Computed values

CoNiRuAl intermetallic in I-4m2, #119 by PBEsol → mean density of states in a window of roughly ±0.2 eV centred on E$_F$ 1.201 states/eV per atom, average electron speed at the Fermi level 2.320 10⁵ m/s, spin polarisation in the vicinity of the Fermi level -29.07 %, highest spin magnetic moment among all atomic sites 1.255 Bohr magnetons, Drude ħω_p (rms average over x, y and z) 4.444 eV, basal-plane Drude plasma energy ħω_p 4.627 eV
A15 vanadium-gallium by PBE → mean density of states in a window of roughly ±0.2 eV centred on E$_F$ 1.836 states/eV per atom, highest spin magnetic moment among all atomic sites 0.000 Bohr magnetons
mercury gallium tin oxide HgGaSn$_2$O$_6$ in R3, #146, (0001) plane strained biaxially by +1% by PBEsol → mean density of states in a window of roughly ±0.2 eV centred on E$_F$ 0.112 states/eV per atom, E(ε) − E(0) 2.160 meV/atom, mean biaxial stress (tension positive) 2.991 GPa
Cd$_3$SeTe$_2$ in P-3m1, #164, pressure: 1 GPa by PBE → mean density of states in a window of roughly ±0.2 eV centred on E$_F$ 0.334 states/eV per atom
IrRhAl$_2$ intermetallic in P4/mmm, #123, (001) plane strained biaxially by +2% by LDA → mean density of states in a window of roughly ±0.2 eV centred on E$_F$ 0.314 states/eV per atom, average electron speed at the Fermi level 4.107 10⁵ m/s, E(ε) − E(0) 12.38 meV/atom, mean biaxial stress (tension positive) 7.474 GPa
hcp Al in P63/mmc, at 4.5 GPa by r2SCAN → mean density of states in a window of roughly ±0.2 eV centred on E$_F$ 0.376 states/eV per atom, average electron speed at the Fermi level 14.93 10⁵ m/s
TiNiSi2 in P4/mmm, -2% biaxial strain in the (001) plane by PBE → mean density of states in a window of roughly ±0.2 eV centred on E$_F$ 0.507 states/eV per atom, average electron speed at the Fermi level 4.092 10⁵ m/s, E(ε) − E(0) 9.367 meV/atom, mean biaxial stress (tension positive) -5.884 GPa
AgAu$_2$Sn intermetallic in Pmm2, #25, +3.6% [010] uniaxial strain, lateral dimensions fixed by LDA → mean density of states in a window of roughly ±0.2 eV centred on E$_F$ 0.310 states/eV per atom
GeGa2Te4, sheet by r2SCAN (remark: doubtful) → mean density of states in a window of roughly ±0.2 eV centred on E$_F$ 0.183 states/eV per atom
barium nickel sulfide BaNiS$_2$ in P4/nmm, #129 by revPBE → mean density of states in a window of roughly ±0.2 eV centred on E$_F$ 0.481 states/eV per atom
RuCoNiSi6 in P3m1, +1.5% biaxial strain in the (0001) plane by PBEsol → mean density of states in a window of roughly ±0.2 eV centred on E$_F$ 0.336 states/eV per atom
Ga2PSb in R3m, +1% biaxial strain in the (0001) plane by PBEsol → mean density of states in a window of roughly ±0.2 eV centred on E$_F$ 0.054 states/eV per atom
cubic LaCoO3 in Pm-3m by PBEsol → mean density of states in a window of roughly ±0.2 eV centred on E$_F$ 0.841 states/eV per atom, spin polarisation in the vicinity of the Fermi level -80.35 %
NbSe$_2$ (niobium diselenide) in P6$_3$/mmc, #194 by LDA → mean density of states in a window of roughly ±0.2 eV centred on E$_F$ 0.830 states/eV per atom
KTiPBr in R3m, #160 by LDA → mean density of states in a window of roughly ±0.2 eV centred on E$_F$ 0.597 states/eV per atom, average electron speed at the Fermi level 0.968 10⁵ m/s, spin polarisation in the vicinity of the Fermi level 70.02 %, highest spin magnetic moment among all atomic sites 0.651 Bohr magnetons
AgCu$_2$In intermetallic in Cmmm, #65, at the lattice parameters of AgCu$_2$Al by PBEsol+D3 → mean density of states in a window of roughly ±0.2 eV centred on E$_F$ 0.255 states/eV per atom, average electron speed at the Fermi level 11.21 10⁵ m/s